GGA-PBEsol run on monoclinic IrCo₄Ni (space group C2, monoclinic) (remark: doubtful) finished: total magnetic moment per atom = 1.19 Bohr magnetons per atom
r²SCAN run on Hf3Zr3Ru4Ir2 (space group P4/mmm), 1 + 1 superlattice finished: density of states within about 0.4 eV of the Fermi energy = 0.538 states/eV per atom
LDA run on SiTe2 (space group Pa-3) finished: density of states within about 0.4 eV of the Fermi energy = 0.598 states/eV per atom
PET-MAD-S 1.6 (machine-learned potential) run on orthorhombic MoWBC₂ (space group Pmm2, orthorhombic), superlattice period 2 + 2 finished: compression modulus = 322 GPa